Simulation summary

- cotunnite-type calcium hydride: DFT-PBEsol (remark: doubtful) reciprocal of the direction-averaged inverse hole effective mass 1.695 m₀
- rhombohedral Te$_3$V$_2$ in R$\bar{3}$c, rhombohedral, neutral vanadium-on-tellurium antisite defect, periodic cell with 30 atoms: HISS total magnetization of the cell 1.847 Bohr magnetons, maximum local spin moment 2.521 Bohr magnetons
- hexagonal CoIrRu$_2$ in P$\bar{6}$m2, hexagonal, nickel-for-iridium substitution (Ni$_{\mathrm{Ir}}$), 25% Ni doping: DFT (r2SCAN) (remark: doubtful) total magnetization of the cell 6.674 Bohr magnetons
- Be2Pr2GeO7 in P-421m, (100) surface, 3.8 Å film: PBEsol+U+SOC (remark: not the ground state; doubtful: differences from other cells or methods may come from unequal k-meshes, smearings or other settings) largest magnitude of the atomic orbital moment μ$_L$ 1.289 Bohr magnetons
- CeTeCl, (001) film, about 8 Å thick, with S for the outermost Te: hybrid DFT (HSE06) (remark: doubtful) electron affinity χ 3.84 eV
- monoclinic CrCu$_2$Na$_2$Te$_4$(010) surface in C2/m, monoclinic, 7.9 Å thick: DFT (r2SCAN) mean nearest-neighbor separation 2.688 Å, height difference between the highest and lowest nuclei in the film 7.184 Å, smallest interatomic separation 2.510 Å
- D03 Fe$_3$Ga in Fm$\bar{3}$m, cubic, osmium-for-iron substitution (Os$_{\mathrm{Fe}}$) (next to 8 Fe), 1 of 24 replaced: DFT (r2SCAN) D(E) averaged from about 0.4 eV below to about 0.4 eV above E$_F$ 0.756 states/eV per atom, spin polarisation near the Fermi level -55.10 %, total magnetization of the cell 60.39 Bohr magnetons, maximum local spin moment 2.773 Bohr magnetons
- rhombohedral AgF$_6$K(11$\bar{2}$0) surface in R$\bar{3}$m, rhombohedral, 11.5 Å thick: mBEEF (remark: doubtful: it includes the strain energy of another functional's geometry) surface energy per unit area 0.15 J m-2